Computed values

Crystal & Space group & System & Theory & Result \\
\hline
FeB-type TiSi (100) & - & 9.7 Å thick film & PBE & DOS within ~0.2 eV of EF 0.555 states/eV per atom \\
2H-MoTe2 & - & two-dimensional crystal, 3 monolayers & GLLB-SC & conduction-band effective mass 0.53 m_e \\
Ti3Co3SiGe2 & P-6 & - & MACE-MPA-0 (machine-learned potential) & Debye temperature (elastic) 457.4 K \\
Mg3PbO4 & I4mm & - & SevenNet-l3i5+D3(BJ) (machine-learned potential) & V/N 16.1 Å³ per atom \\
R8 Si & R-3 & (10-11) surface, 5.8 Å film, hydrogen-capped & PBE & surface energy referenced to the bulk and molecular H2 0.104 J/m^2 \\
TaMoGeSi3 & P4mm & Zn_Si (next to 1 Ge, 4 Mo, 4 Si and 1 Ta), dopant: Zn, 16.7% & LDA & lattice parameter along the a axis 3.236 angstrom; c lattice constant 8.144 angstrom; average distance from the impurity site to the 10 nearest atoms 2.653 angstrom; per-atom volume change ΔV/V0 1.139 % \\
LaMn2Si2 & I4/mmm & V_Si^{0}, 25-atom host supercell, chemical potentials taken from the elemental phases & PET-OMat-S (machine-learned potential) & defect formation energy 3.23 eV \\
ScGeBiTe4 & R3m & Ti_Sc, on 1 of 4 sublattice sites & rev-vdW-DF2 & net spin magnetic moment per cell 0.997 Bohr magnetons; largest atomic spin magnetic moment 0.735 Bohr magnetons \\
TiSn2Se6 & P-3m1 & In_Sn, on 1 of 8 sublattice sites & optB88-vdW & largest atomic spin magnetic moment 0.092 Bohr magnetons \\
Hf4PtCd (100) & C2/m & 5.6 Å thick film & LDA & work function Φ 4.11 eV \\
ordered In0.25Ga0.5Al0.25P & Amm2 & - & LDA & harmonic average of the effective mass of holes over crystal directions 0.221 m_e; mixing enthalpy with respect to Amm2 In3AlP4 and Amm2 Ga3AlP4 18.70 meV per atom \\
NiAl & R-3m & (10-10) surface, 5.5 Å film & r2SCAN+rVV10 & DOS within ~0.2 eV of EF 0.687 states/eV per atom \\